Computed values

InP (F-43m), in shear on (001) along [100], other stresses relaxed / DFT (r2SCAN) / separation of the indium–phosphorus neighbours most extended by the load when sheared to 17.5% strain 2.626 angstrom / separation of the indium–phosphorus neighbours most extended by the load when sheared to 21% strain 2.645 angstrom / separation of the indium–phosphorus neighbours most extended by the load when sheared to 24.5% strain 2.663 angstrom / separation of the indium–phosphorus neighbours most extended by the load when sheared to 28% strain 2.677 angstrom / separation of the indium–phosphorus neighbours most extended by the load when sheared to 29.8% strain 2.684 angstrom